| formula | symmetry | case | method | remark | result |
|---|---|---|---|---|---|
| TiRhZn | P-3m1 | (11-20) surface, 8.7 Å film | optPBE-vdW | - | electronic DOS in a window of about ±0.2 eV centered on the Fermi energy 0.693 states/eV per atom |
| AlCrTaC (10-10) | #186 | slab thickness = 12.9 Å | DFT-HSE06 | - | electronic DOS in a window of about ±0.2 eV centered on the Fermi energy 0.284 states/eV per atom; spin polarization P close to the Fermi level 17.64 %; maximum local spin moment 3.007 μB |
| Ni5FeMn4 (100) | #12 | slab thickness = 11.5 Å | DFT-HSE06 | - | electronic DOS in a window of about ±0.2 eV centered on the Fermi energy 0.146 states/eV per atom; spin polarization P close to the Fermi level 80.62 %; maximum local spin moment 4.211 μB |
| Cu7Zn2 | P-62m | - | DFT (LDA) | - | electronic DOS in a window of about ±0.2 eV centered on the Fermi energy 0.284 states/eV per atom |
| PtHfGe (10-10) | #189 | slab thickness = 17.4 Å | r²SCAN+SOC | - | electronic DOS in a window of about ±0.2 eV centered on the Fermi energy 0.479 states/eV per atom |
| Fe4YAs2 (100) | #136 | slab thickness = 7.1 Å | DFT-PBEsol | - | electronic DOS in a window of about ±0.2 eV centered on the Fermi energy 0.855 states/eV per atom; spin polarization P close to the Fermi level 12.92 %; maximum local spin moment 2.185 μB |
| FeCo2Ga | Fm-3m | - | rev-vdW-DF2 | - | electronic DOS in a window of about ±0.2 eV centered on the Fermi energy 0.304 states/eV per atom; average Fermi velocity 5.629 10⁵ m/s; spin polarization P close to the Fermi level 42.76 %; maximum local spin moment 2.702 μB |
| Pd4AgSn | C2/m | (100) surface, 8.4 Å film | DFT-PBEsol | - | electronic DOS in a window of about ±0.2 eV centered on the Fermi energy 0.486 states/eV per atom |
| AlNbTiN (11-20) | #187 | slab thickness = 4.5 Å | DFT-PBEsol | - | electronic DOS in a window of about ±0.2 eV centered on the Fermi energy 0.727 states/eV per atom |
| InAg2Au (100) | #139 | slab thickness = 4.1 Å | DFT-PBEsol | doubtful | electronic DOS in a window of about ±0.2 eV centered on the Fermi energy 0.256 states/eV per atom |
| Sn (tin) | #194 | (0001) slab, film thickness: 15.1 Å, termination: H | DFT-PBEsol | - | electronic DOS in a window of about ±0.2 eV centered on the Fermi energy 0.028 states/eV per atom |
| SrCaAuZn | Amm2 | (010) surface, 4.3 Å film | DFT-r2SCAN | - | electronic DOS in a window of about ±0.2 eV centered on the Fermi energy 0.731 states/eV per atom |
| Nb6Mn5Ru | Immm | (001) surface, 12.9 Å film | HISS | - | electronic DOS in a window of about ±0.2 eV centered on the Fermi energy 0.368 states/eV per atom |
| GaAgPd2 (110) | #123 | slab thickness = 4.1 Å | mBEEF | doubtful | electronic DOS in a window of about ±0.2 eV centered on the Fermi energy 0.489 states/eV per atom |
| ZnNiIrBa (11-20) | #160 | slab thickness = 6.4 Å | BEEF-vdW | doubtful: the cells may differ in a second way, such as a distortion that only some of them made, so their differences needn't come from the stated change | electronic DOS in a window of about ±0.2 eV centered on the Fermi energy 0.702 states/eV per atom |
| AlAuNb (11-20) | #187 | slab thickness = 6.6 Å | HSE12s | - | electronic DOS in a window of about ±0.2 eV centered on the Fermi energy 0.606 states/eV per atom |
| TaPt2 | Cmcm | - | DFT-HSE06 | - | electronic DOS in a window of about ±0.2 eV centered on the Fermi energy 0.283 states/eV per atom |
| Hf2Te | - | (100) film, about 8 Å thick, with Ti for the outermost Hf | DFT-HSE06 | - | electronic DOS in a window of about ±0.2 eV centered on the Fermi energy 0.416 states/eV per atom; spin polarization P close to the Fermi level -17.04 %; maximum local spin moment 1.181 μB |
| LaPtAl | Pnma | (001) surface, 3.9 Å film | MS-PBEl | - | electronic DOS in a window of about ±0.2 eV centered on the Fermi energy 0.783 states/eV per atom |
| AlRh2Sc3 (110) | #123 | slab thickness = 4.6 Å | DFT-PBEsol | doubtful | electronic DOS in a window of about ±0.2 eV centered on the Fermi energy 0.733 states/eV per atom |
| Fe2Ge | - | (110) slab, thickness ≈ 11 Å, Ru substituted for the outermost Fe | HISS | - | electronic DOS in a window of about ±0.2 eV centered on the Fermi energy 0.342 states/eV per atom; spin polarization P close to the Fermi level -13.49 %; maximum local spin moment 3.025 μB |
| Mo4V | #12 | - | HISS | - | electronic DOS in a window of about ±0.2 eV centered on the Fermi energy 0.378 states/eV per atom |
| RhRuSrP2 | #119 | - | HSE03 | - | electronic DOS in a window of about ±0.2 eV centered on the Fermi energy 0.274 states/eV per atom |
| AgCu3 | P4/mmm | (110) surface, 9.5 Å film | BEEF-vdW | - | electronic DOS in a window of about ±0.2 eV centered on the Fermi energy 0.270 states/eV per atom |
| AuPdSc2 | #123 | - | DFT-HSE06 | doubtful | electronic DOS in a window of about ±0.2 eV centered on the Fermi energy 0.511 states/eV per atom |
| BaNiF6 | - | (11-20) film, about 11 Å thick, with Cl for the outermost F | DFT-HSE06 | doubtful: the run may have ended in a false, metastable or unconverged electronic or spin state | electronic DOS in a window of about ±0.2 eV centered on the Fermi energy 0.121 states/eV per atom; spin polarization P close to the Fermi level 76.83 %; maximum local spin moment 0.826 μB |
| RhMn5 (10-10) | #189 | slab thickness = 15.1 Å | DFT-HSE06 | - | electronic DOS in a window of about ±0.2 eV centered on the Fermi energy 0.731 states/eV per atom |
| InPdBa | #189 | - | DFT-r2SCAN | - | electronic DOS in a window of about ±0.2 eV centered on the Fermi energy 0.613 states/eV per atom |
| Ga4CuRh3 (100) | #139 | slab thickness = 8.0 Å | DFT-PBEsol | - | electronic DOS in a window of about ±0.2 eV centered on the Fermi energy 0.399 states/eV per atom |
| RhNb4Ta3 | - | (110) slab, thickness ≈ 9 Å, Zr substituted for the outermost Nb | DFT-HSE06 | - | electronic DOS in a window of about ±0.2 eV centered on the Fermi energy 0.935 states/eV per atom |
| Sn2InAu4 (010) | #55 | slab thickness = 10.4 Å | DFT-r2SCAN | - | electronic DOS in a window of about ±0.2 eV centered on the Fermi energy 0.326 states/eV per atom |
| HfNb2CN2 | I4mm | - | HISS | - | electronic DOS in a window of about ±0.2 eV centered on the Fermi energy 0.222 states/eV per atom |